Simulation summary

Q: What does DFT-r2SCAN give for trigonal Li2Mg6Au (space group P-3m1, trigonal)?
A: The formation energy per atom is -0.2 eV per atom.

Task: estimate the r2SCAN+rVV10 result for LaAuS2 (space group Pc).
Answer: formation energy per atom -1.5 eV per atom